{"compound": "amorphous indium gallium zinc oxide with an atomic ratio of In:Ga:Zn = 10:1:1", "system": "O atom (bonded to 2 In and 1 Zn; 3.93 Å from the defect) at an O vacancy holding one H (charge -1; as H on metal; the missing O was bonded to 4 In; nearest metals In at 2.0 Å, In at 2.5 Å, In at 2.5 Å, Ga at 2.7 Å and In at 3.2 Å)", "method": "r²SCAN", "remark": "not checked against measurements; a learned potential made the glass; it may ionize in a larger cell; metals trap two of the electrons, and in HSE06 such forms are almost never as stable as charge +1; includes a lasting rearrangement of the glass; without the cell's charged background, about 0.2 eV higher per unit of positive charge; with the core hole its sign may differ", "initial-state contribution to the O 1s binding energy shift from the average over O atoms in the defect-free film [eV]": 0.05, "change in the atom's initial-state O 1s binding energy on introducing the defect [eV]": 0.03}
{"compound": "Ni substituting for Cu at the (211) twin boundary in θ-CuAl2", "system": "one solute atom per 0.74 nm²", "method": "RPBE", "remark": "not checked against measurements", "Δ(2γ_int) per solute atom in the Rice-Wang model, solute at its most stable site on either fracture surface (negative = embrittling) [eV]": 0.04}